Formula & Space group & System & Functional & Remark & Result \\
\hline
InPu$_{2}$Si & #123 & - & PBEsol+SOC & not the ground state & N(E) within ~0.4 eV of E$_{F}$ 2.139 states/eV per atom; largest on-site spin moment 4.907 μ_B; maximum on-site orbital magnetic moment (absolute value) 1.999 μ_B \\
ZnLaSb & #194 & - & LDA & - & N(E) within ~0.4 eV of E$_{F}$ 0.528 states/eV per atom \\
spinel trinickel tetrasulfide & - & at a pressure of 12 GPa & r²SCAN & - & N(E) within ~0.4 eV of E$_{F}$ 0.548 states/eV per atom \\
HgIn$_{4}$S$_{3}$ & #13 & - & LDA & - & N(E) within ~0.4 eV of E$_{F}$ 0.288 states/eV per atom \\
Pd$_{4}$Co & #139 & uud state & BEEF-vdW & - & N(E) within ~0.4 eV of E$_{F}$ 1.485 states/eV per atom; spin polarization around the Fermi energy -16.19 %; largest on-site spin moment 2.010 μ_B; energy relative to the state initialized with parallel spins 195.7 meV per Co atom \\
BiSn$_{2}$AsSe$_{5}$ & #36 & - & GGA-PBEsol & - & N(E) within ~0.4 eV of E$_{F}$ 0.202 states/eV per atom \\
BAl6P6Sb & R3m & - & TASK & - & N(E) within ~0.4 eV of E$_{F}$ 0.071 states/eV per atom \\
Ni$_{2}$Zr$_{2}$GeSb & #122 & - & HSE & - & N(E) within ~0.4 eV of E$_{F}$ 0.301 states/eV per atom \\